triclinic ordered Hf0.5Ti0.5VO4 (space group P1) was studied in AM05 (remark: doubtful: it includes the strain energy of another functional's geometry), where its mixing enthalpy with respect to Pc HfVO4 and Pc TiVO4 equals 18.32 meV per atom.
Within GGA-PBE, a sheet of TaRhTe4 (space group Pmn21) (2 layers) (remark: doubtful) is found to have a mean density of states in a window of roughly ±0.2 eV centred on EF of 0.170 states/eV per atom.
Within GGA-PBE, a neutral Cu interstitial defect in rock salt RbI (space group Fm-3m) (periodic cell with 32 atoms) is found to have a maximum change in position of a host atom of 0.145 Å.
The (100) face of monoclinic Ag2CuSn (space group P2_1/m) (4.9 Å slab) was studied in GGA-PBEsol (remark: doubtful), where its mean density of states in a window of roughly ±0.2 eV centred on EF equals 0.377 states/eV per atom.
Within GGA-PBEsol, the (11-20) face of trigonal Sn3CGe2 (space group P3m1) (6.1 Å slab) is found to have a mean nearest-neighbour distance of 2.372 Å, a geometric slab thickness excluding atomic radii of 5.200 Å and a shortest interatomic contact of 1.457 Å.
A neutral Te antisite on the Li site in cubic Li3BaGaTe4 (space group P-43m) (periodic cell with 36 atoms) was studied in GGA-PBEsol, where its net spin magnetisation per cell equals 1 μ_B and its largest on-site spin moment equals 0.211 μ_B.
Within WC, orthorhombic TaMo2 (space group Cmcm) is found to have a mean density of states in a window of roughly ±0.2 eV centred on EF of 0.453 states/eV per atom.
Within vdW-DF-C09, an atomically thin sheet of rhombohedral BN (layer count 2) is found to have a cleavage energy of 0.6 J m⁻².
Within GGA-PBE, tetragonal ordered HfVGe0.5Si0.5 (space group P4mm) is found to have a mean density of states in a window of roughly ±0.4 eV centred on EF of 0.483 states/eV per atom.
Within r2SCAN meta-GGA, the (101) face of tetragonal CuO (space group P4_2/mmc) (7.6 Å slab) is found to have a vacuum work function of 5.4 eV. When CuO (C2/c) is measured, the work function is 5.34 eV (photoelectric threshold of semiconductor, surface possibly not fully clean).
Within GGA-PBEsol, orthorhombic TaTiV2Si8 (space group C222) is found to have a mean density of states in a window of roughly ±0.4 eV centred on EF of 0.390 states/eV per atom and a mixing enthalpy with respect to F222 TiVSi4 and F222 TaVSi4 of -0.999 meV per atom.
Within GGA-PBE, a (110) film of GaP (about 12 Å thick, with As for the outermost P) is found to have a mean nearest-neighbour distance of 2.375 Å, a thickness d from the bottommost to the topmost atom of 10.46 Å and a shortest interatomic distance between a substituted site and the remainder of the film of 2.420 Å.
The (111) surface of L12 FeNi3 (space group Pm-3m) (4.0 Å film) was studied in GGA-PBEsol, where its surface formation energy equals 2.3 J m⁻².
The (100) face of orthorhombic B3As2Sb (space group Imm2) (6.9 Å slab) was studied in GGA-PBE, where its electron affinity χ equals 4.6 eV.
Within r2SCAN meta-GGA, the (010) surface of TiTaAl4 (space group Amm2) (7.7 Å film) is found to have a mean density of states in a window of roughly ±0.2 eV centred on EF of 0.441 states/eV per atom.
Within rev-vdW-DF2, monoclinic ordered PtTe0.25S0.25Se1.5 (space group Pm) (remark: doubtful: it includes the strain energy of another functional's geometry) is found to have a formation energy per atom of -0.4 eV/atom.